* Si4CGe3 [Amm2, No. 38]: PBEsol V/N 18.3 Å³ per atom